Calculated properties

ordered Hf0.5Zr0.5CoB3 (C2/m, #12), with the lattice vectors of HfTiCo2B6
functional: r2SCAN
density of states within about 0.4 eV of the Fermi level: 0.195 states/eV per atom

HfPd8 (I4/mmm, #139)
functional: MACE-MPA-0 (machine-learned potential)
bulk modulus: 157 GPa